- dissociation of adsorbed H2 into 2 H adatoms on Ir(211) at a Cp coverage of 2.2 nm⁻², supercell area of 1.82 nm²: r²SCAN+rVV10//rev-vdW-DF2 (remark: the same calculation in rev-vdW-DF2 missed its lab check on clean surfaces' barriers; the saddle is mainly another motion than the bond's breaking; the clean surface's value is doubtful; the clean surface's cell may differ in width) transition-state destabilisation relative to the clean surface, both energies referenced to the gas (positive = less stable) -0.03 eV
- the reaction Rh(EtCp)(chd)* → Rh(chd)* + (EtCp)* on Rh(211) precovered with 7.9 NH per nm², 1.78 nm² cell, chd: 1,3-cyclohexadiene: r²SCAN+rVV10//rev-vdW-DF2 (remark: the same calculation in rev-vdW-DF2 missed its lab check on clean surfaces' barriers; only an estimate, as no saddle converged; the slab's lower magnetic state isn't used; it binds differently on the clean surface; the clean surface's value is doubtful) transition-state destabilisation relative to the clean surface, both energies referenced to the gas (positive = less stable) 4.07 eV
- decomposition of *HCOOH to *HCO and *OH on (CH3)3CN-modified Mo(110) ((CH3)3CN coverage 1.7 nm⁻²), supercell area of 1.75 nm²: rev-vdW-DF2 (remark: this method missed its lab check on clean surfaces' barriers; the clean surface's cell may differ in width) transition-state destabilisation relative to the clean surface, both energies referenced to the gas (positive = less stable) -0.02 eV
- reaction Ru(dmbd)(CO)3* → Ru(dmbd)(CO)2* + CO* on Ru(10-15) precovered with 1.2 dmbd per nm², 1.69 nm² cell, dmbd: 2,3-dimethylbutadiene: optB88-vdW//rev-vdW-DF2 (remark: the same calculation in rev-vdW-DF2 missed its lab check on clean surfaces' barriers; the clean surface was searched harder than the layer; only an estimate, as no saddle converged; it binds differently on the clean surface) transition-state destabilisation relative to the clean surface, both energies referenced to the gas (positive = less stable) 0.62 eV